Crystal, Space group, System, Method, Result
GeSi2, P-3m1, -0.5% biaxial strain in the (0001) plane, evGW@r²SCAN, calculated lowest direct band-gap energy E_dir 2.161 eV
orthorhombic AlPd2Sr, Pmmn, -, PET-OMat-S (machine-learned potential), V/N 23 A^3/atom